{"formula": "film of Pt5Ga3 on ZnO(0001)", "xc": "r²SCAN", "interface energy [J/m^2]": 0.95}
{"formula": "film of Mo2S3 on 3C-SiC(100)", "xc": "r²SCAN", "interface energy [J/m^2]": 0.86}
{"formula": "Mg on BeTe(110)", "xc": "r²SCAN", "interface energy [J/m^2]": -0.20}
{"formula": "film of V3Si on Ge(111)", "xc": "r²SCAN", "interface energy [J/m^2]": 0.97}
{"formula": "film of RuB2 on InP(110)", "xc": "r²SCAN", "interface energy [J/m^2]": 1.03}
{"formula": "film of BeAu on AlGaSb2(001)", "xc": "r²SCAN", "interface energy [J/m^2]": 0.70}
{"formula": "film of Ti3SiC2 on GaAs(100)", "xc": "r²SCAN", "interface energy [J/m^2]": -0.63}
{"formula": "film of CaGe2 on AlGaN2(000-1)", "xc": "r²SCAN", "interface energy [J/m^2]": 1.61}